DFT results

Task: estimate the a mean-field microkinetic model on r2SCAN+rVV10//rev-vdW-DF2 (worse than guessing on published processes) result for thermal ALD of Mo on Mo(110) from MoF6, then B2H6 (doses: 10 Pa for 2 s then 100 Pa for 10 s, with 5 s purges) (remark: this model missed its lab check; no growth of Mo, with solid MoB favoured; that may be false, as this functional puts deposition too far uphill; the outcome rests on a by-product's vapour pressure, which is very unsure; a gap in growth may be false, as a full layer can jam in the model).
Answer: net Mo deposition per ALD cycle at 200 °C 0.00 atoms/nm²